Crystal  Symmetry  Functional  Remark  Energy of mixing ΔE_mix (reference states: RuP and FeP, both in space group Immm) [meV per atom]
monoclinic FeRu3P4  C2  PET-OMat-S (machine-learned potential)  doubtful: the cell and its end members may not have kept one structure  21.40